| compound | case | method | remark | result |
|---|---|---|---|---|
| isolated system of one neutral germanium atom and one neutral selenium atom | lowest-energy state found, ratio of the interatomic potential to the unscreened nuclear repulsion | scalar-relativistic r²SCAN | not checked against measurements | screening function φ(2 Å) -0.000634 |
| isolated system of one neutral copper atom and one neutral iodine atom | lowest-energy state found, ratio of the interatomic potential to the unscreened nuclear repulsion | scalar-relativistic r²SCAN | not checked against measurements | screening function φ(1.3 Å) 0.00219; screening function φ(1.4 Å) 0.00144; screening function φ(1.5 Å) 0.000904; screening function φ(1.6 Å) 0.000519; screening function φ(1.8 Å) 4.17e-05; screening function φ(2 Å) -0.000197 |
| isolated system of one neutral boron atom and one neutral carbon atom | lowest-energy state found, ratio of the interatomic potential to the unscreened nuclear repulsion | scalar-relativistic r²SCAN | not checked against measurements | screening function φ(0.25 Å) 0.292; screening function φ(0.3 Å) 0.233; screening function φ(0.35 Å) 0.189; screening function φ(0.4 Å) 0.155; screening function φ(0.45 Å) 0.130; screening function φ(0.5 Å) 0.111 |
| an isolated pair of neutral La and Os atoms | lowest electronic state found, the interaction energy over the bare nuclei's repulsion | scalar-relativistic r²SCAN | not checked against measurements; r2SCAN's free La atom has a configuration that isn't the lowest in CCSD(T); lacks spin-orbit coupling, which matters here | screening function φ(1.1 Å) 0.00338; screening function φ(1.2 Å) 0.00223; screening function φ(1.3 Å) 0.00144; screening function φ(1.4 Å) 0.000893; screening function φ(1.5 Å) 0.000511; screening function φ(1.6 Å) 0.000247 |
| isolated system of one neutral rubidium atom and one neutral thallium atom | lowest-energy state found, ratio of the interatomic potential to the unscreened nuclear repulsion | scalar-relativistic r²SCAN | not checked against measurements; lacks spin-orbit coupling, which matters here | screening function φ(3 Å) -1.74e-05 |
| an isolated pair of neutral He and V atoms | lowest electronic state found, the interaction energy over the bare nuclei's repulsion | scalar-relativistic r²SCAN | not checked against measurements | screening function φ(0.25 Å) 0.276; screening function φ(0.3 Å) 0.222; screening function φ(0.35 Å) 0.178; screening function φ(0.4 Å) 0.144 |
| isolated system of one neutral copper atom and one neutral rhodium atom | lowest-energy state found, ratio of the interatomic potential to the unscreened nuclear repulsion | scalar-relativistic r²SCAN | not checked against measurements | screening function φ(2.2 Å) -0.000259 |
| isolated system of one neutral vanadium atom and one neutral rhodium atom | lowest-energy state found, ratio of the interatomic potential to the unscreened nuclear repulsion | scalar-relativistic r²SCAN | not checked against measurements; r2SCAN's free V atom has a configuration that isn't the lowest in CCSD(T) | screening function φ(1.5 Å) 0.000277; screening function φ(1.6 Å) -5.63e-05; screening function φ(1.8 Å) -0.000373 |